1. clean (10-10) face of GaN, reaction NH3(g) → NH2* + H* (dissociative adsorption; NH2 goes to the B atom and H to the N atom) at two bonded surface atoms (bare B and bare N), 1.32 nm² cell: r2SCAN+rVV10 Bader charge of the reacting B atom at the transition state 2.24 e, Bader charge of the reacting H atom at the transition state 0.50 e